{"formula": "amorphous Al₂O₃ surface with an OH density of 7.2 nm⁻²", "case": "reaction O-H* + MoCl5 → O-MoCl4* + HCl at a full inhibitor layer of butyl(dimethylamino)dimethylsilane (bound by SiMe2(nBu)(NMe2) + H* → SiC6H15* + C2H7N; 2.7 per nm²), simulation cell cross-section 1.11 nm²", "xc": "optB88-vdW//r2SCAN+rVV10", "remark": "not checked against measurements; a higher saddle may lie on the way; from a constrained structure, not a true saddle; one patch of a glass that a learned potential made; the slab has a lower form", "ΔETS (vs. separated reactants) [eV]": 2.46, "surface reaction barrier starting from the adsorbed state [eV]": 3.29, "shift of the transition-state energy by the inhibitor, inhibited less uninhibited surface, each at its best site [eV]": 3.69}